When Fr2CaAt4 [I4/mmm] is calculated with r²SCAN+rVV10, the ρ_calc is 5.75 g/cm³ and the signed distance to the hull of all other phases (positive above) is 33 meV/atom.
When Pr32RuBi15Sb15Te [Pm-3m] is calculated with r²SCAN+rVV10, the E_form is -1.28 eV atom⁻¹.
When the (0 1 0) Li2Ta5Ru3Ir3Al2Sn3 surface [Imm2] is calculated with r2SCAN meta-GGA, the surface energy per unit area is 2.24 J/m2.
When Lu3Y3Ni2 [Amm2] is calculated with r2SCAN meta-GGA, the ρ_calc is 7.43 g/cm³, the cohesive energy per atom is 4.52 eV atom⁻¹ and the DOS(EF) is 0.959 per eV per atom.